DFT results

We ran optB88-vdW//rev-vdW-DF2 on *N2H4 → *NH2NH + *H on C2H5*-precovered Ru(10-15), 5.9 C2H5* nm⁻² (in-plane cell area 1.35 nm²) (remark: the same calculation in rev-vdW-DF2 missed its lab check on clean surfaces' barriers; the layer has a lower arrangement that the search missed; the barrier may be too high, as the path starts above the reactants' lowest state; the search may have missed a lower arrangement of the layer; any barrier to entering the layer is left out) and found that its saddle-point energy with respect to the gaseous reactant is -0.06 eV.
We ran optB88-vdW//rev-vdW-DF2 on the reaction Ir(C2H4)2(acac)* → Ir(C2H4)2* + acac* on Ir(211) precovered with 6.6 CH3 per nm² (1.82 nm² cell, acac: acetylacetonate) (remark: the same calculation in rev-vdW-DF2 missed its lab check on clean surfaces' barriers; the barrier may be far too high, as the path may not begin at the reactant's lowest pose; any barrier to entering the layer is left out; DFT didn't follow the whole path) and found that its saddle-point energy with respect to the gaseous reactant is 0.00 eV.